Task: estimate the GGA-PBEsol result for the neutral Hg vacancy (V_Hg) in tetragonal mercury barium copper oxide HgBa₂CuO₄ (space group P4/mmm, tetragonal) (calculated in a cell of 32 atoms).
Answer: N(E) within ~0.4 eV of E_F 0.283 states/eV per atom

Task: estimate the GGA-PBEsol result for δ-yttrium(II) hydride.
Answer: N(E) within ~0.4 eV of E_F 0.212 states/eV per atom